Computed values

TPSS predicts that Bi2TaNbO8 in Pm has a hole eff. mass (directional harmonic avg.) of 1.574 mₑ.

mBJ predicts that tetragonal TiZrO4 in P4/nbm, No. 125 (remark: doubtful) has a hole eff. mass (directional harmonic avg.) of 3.024 mₑ.

r2SCAN+D4 predicts that rhombohedral Bi2Te3 in R-3m, No. 166 has a hole eff. mass (directional harmonic avg.) of 0.188 mₑ. As measured, it has a hole mass of 0.21 m_e (300 K).

r2SCAN+rVV10 gives orthorhombic Ta2Se5 in Pmmn, No. 59 a hole eff. mass (directional harmonic avg.) of 0.862 mₑ.